According to r2SCAN+U, FeCrO₃ (R32) has an enthalpy of formation of -2.02 eV per atom.

According to DFT (r2SCAN), SrSiO₃ (I-4) has an enthalpy of formation of -3.10 eV per atom. Experiment gives SrSiO3 (C2/c) a formation enthalpy of -1633.9 kJ/mol (298 K).

At the DFT (r2SCAN) level, Heusler Ni₂MnSb (Fm-3m) shows an enthalpy of formation of -0.19 eV per atom.

At the DFT-PBE level, Co5Si2 (R-3m) shows an enthalpy of formation of -0.29 eV per atom.

According to DFT-PBE, Mn₅Ir₂PtTe₂ (P4/nmm) has an enthalpy of formation of -0.28 eV per atom.

At the r2SCAN+rVV10 level, LaMnSbO (P4/nmm) shows an enthalpy of formation of -2.04 eV per atom.

At the DFT (r2SCAN) level, YSeF (P4/nmm) shows an enthalpy of formation of -3.19 eV per atom.

At the DFT (r2SCAN) level, LiF (P6₃/mmc) shows an enthalpy of formation of -3.15 eV per atom. In experiments on LiF (Fm-3m), the formation enthalpy is -612 kJ/mol, or -3.17 eV/atom (standard enthalpy).

According to DFT (r2SCAN), cubic BaFeO3 (Pm-3m) has an enthalpy of formation of -2.19 eV per atom.

According to r2SCAN+U+rVV10, Cs₂MnCl₄ (I4/mmm) has an enthalpy of formation of -2.07 eV per atom. In the lab, Cs2MnCl4 (phase not stated) shows a formation enthalpy of -333.8 kcal/mol (298 K, solution calorimetry).

According to DFT (r2SCAN), Bi2Mn2O3Se2 (I4/mmm) has an enthalpy of formation of -1.20 eV per atom.

According to DFT (r2SCAN), Cs₃Co₅Fe₂Se₁₀ (I-4m2) has an enthalpy of formation of -0.59 eV per atom.

According to DFT (r2SCAN), SrSiO2(OH)2 (P4bm) has an enthalpy of formation of -2.40 eV per atom.

At the DFT (r2SCAN) level, LaMnSiF (P4/nbm) shows an enthalpy of formation of -1.91 eV per atom.

At the DFT (r2SCAN) level, BaMn₂O₃ (Immm) shows an enthalpy of formation of -2.24 eV per atom.

According to DFT (r2SCAN), Mn₄Ru₂TlTe₂ (P4/mmm) has an enthalpy of formation of -0.26 eV per atom.